[optB88-vdW] FePt5Zn4 in P4/mmm, (110) surface, 7.9 Å film: calculated electronic band gap = 0.00 eV
[HISS] (101̄0)-oriented CaPd₂NiGa₄ surface in R3̄m, film 4.8 angstroms in thickness: calculated electronic band gap = 0.00 eV
[r2SCAN meta-GGA] (110)-oriented RuPdAs surface in F4̄3m, film 6.1 angstroms in thickness: calculated electronic band gap = 0.00 eV
[HSE06 hybrid DFT] (112̄0)-oriented Na₂CdSTe surface in P3m1, film 6.8 angstroms in thickness: calculated electronic band gap = 2.48 eV
[HSE06 hybrid DFT] (112̄0)-oriented SrZn₃ surface in R3̄m, film 4.3 angstroms in thickness: calculated electronic band gap = 0.00 eV
[WC] Au3In5Sb in Imm2: calculated electronic band gap = 0.00 eV
[HISS] (112̄0)-oriented ordered Rb₀.₅Na₀.₅PbAs surface in P3m1, film 6.4 angstroms in thickness: calculated electronic band gap = 0.74 eV
[PBEsol+DMFT] Ni2Fe2Co3 in Cm: calculated electronic band gap = 0.00 eV
[TM] Cs₃IrH₆ in Fm3̄m: calculated electronic band gap = 2.83 eV
[HSE06 hybrid DFT] (112̄0)-oriented LaRhCuZn surface in R3m, film 8.5 angstroms in thickness: calculated electronic band gap = 0.00 eV
[HSE06 hybrid DFT] TiTa in P4/nmm, (100) surface, 8.2 Å film: calculated electronic band gap = 0.00 eV
[DFT (PBEsol)] ordered ZnSe₀.₂₅S₀.₇₅ in Cm: calculated electronic band gap = 1.78 eV
[AM05] Au₂Cu₂SnBi in I4mm: calculated electronic band gap = 0.00 eV
[r2SCAN meta-GGA] MgHfZnCd in Pmmm: calculated electronic band gap = 0.00 eV
[r2SCAN+SOC] TiIn2 in Cmmm, (100) surface, 4.2 Å film: calculated electronic band gap = 0.00 eV
[HISS] (001)-oriented BaCuSnSb surface in Cmcm, film 12.0 angstroms in thickness: calculated electronic band gap = 0.00 eV
[BLYP] RhPdZnGa, thin (110)-oriented layer, ~8 Å thick, outermost Ga replaced by Al: calculated electronic band gap = 0.00 eV
[HSE06 hybrid DFT] AlGaTe₅ in I4̄: calculated electronic band gap = 1.86 eV
[HSE06 hybrid DFT] GaAl4P4As in Cm: calculated electronic band gap = 2.19 eV
[r2SCAN+SOC] Pd₂Au₂Bi in P4/mbm: calculated electronic band gap = 0.00 eV
[DFT (PBEsol)] (101)-oriented MgHf₄In₅ surface in P4/mmm, film 9.2 angstroms in thickness: calculated electronic band gap = 0.00 eV
[HISS+SOC] Ca2PtO4 in Pbam: calculated electronic band gap = 3.85 eV
[HSE06 hybrid DFT] NaCl-type mercury polonide: calculated electronic band gap = 0.00 eV
[r2SCAN meta-GGA] HfTiNbSn in P4mm, (110) surface, 4.9 Å film: calculated electronic band gap = 0.00 eV